Simulation summary

crystal; space group; case; functional; remark; calculated energy gap [eV]; experiment
orthorhombic HgAsP; I212121; -; hybrid DFT (HSE06); -; 0.00; -
monoclinic Ba4AgAuO4F2; C2/m; -; HISS+SOC; -; 4.05; -
Po3Bi2; -; nanosheet, two monolayers in the same orientation, polonium above polonium; rev-vdW-DF2; doubtful: the gap is so narrow that the bands may be crossed or inverted; 0.13; -
β-cristobalite SiO2; I-42d; -; hybrid DFT (HSE06); -; 7.59; SiO2 (quartz, P3121): band gap 9.0 eV (approximate)
tetragonal LaIrPdSb2; P4/nmm; -; optB88-vdW; -; 0.00; -
ZnCd5SeSTe4; P3m1; 1 + 1 superlattice; vdW-DF-C09; -; 0.27; -
trigonal CVMo; P3m1; periodic 1/1 multilayer; AM05; -; 0.00; CVMo (hexagonal): band gap 0 eV (a metal, no gap)
cubic Nb6GeSb; Pm-3; periodic 1/1 multilayer; hybrid DFT (HSE06); -; 0.00; -